Computed values

Pd5Ti3 (space group P4/mmm, tetragonal), (110) plane strained biaxially by -1.6% | HSE12s | mean atomic volume: 14.9 Å³ per atom
CuZrHf (space group P4/nmm, tetragonal) | GGA-PBEsol | mean atomic volume: 18.4 Å³ per atom
NbRb2SeCl5 (space group I4mm, tetragonal), pressurized to 4 GPa | GGA-PBEsol | mean atomic volume: 24.0 Å³ per atom
NiZn2Si (space group I-4m2) | GGA-PBEsol | mean atomic volume: 12.5 Å³ per atom